crystal & symmetry & system & functional & surface energy γ [J/m²] \\
\hline
spinel ZnSc2Se4 & - & (1 1 1) slab & r2SCAN & 0.67 \\
TiNbTc2 & No. 225 & (3 3 1) slab & r2SCAN+rVV10 & 3.40 \\
(XeF2)(IF5) & I4/m & (001) surface & r2SCAN+rVV10 & 0.15 \\
δ-AuSn & - & (10-10) slab & RPBE & 0.40 \\
TaNi & No. 166 & (0001) slab & r2SCAN & 2.44 \\
HoNi4In6 & No. 121 & (1 0 1) slab, spin-paired calculation & r2SCAN & 1.34 \\
BaMg6Ag4 & No. 187 & (30-31) slab & r2SCAN & 0.75 \\
HfTaB3 & Cmcm & (010) surface & r2SCAN & 4.02 \\